Computed values

crystal; system; functional; remark; initial-state Sn 3d core-level binding energy shift relative to the pristine crystal for an atom 2.6 Å from the defect center [eV]; initial-state Sn 3d core-level binding energy shift relative to the pristine crystal for an atom 3.0 Å from the defect center [eV]; initial-state Sn 3d core-level binding energy shift relative to the pristine crystal for an atom 4.1 Å from the defect center [eV]
rutile SnO2; complex of indium on the tin site and fluorine on the oxygen site, charge 0; r²SCAN; such values missed their lab check, which had only other elements; 0.27; 0.35; -0.26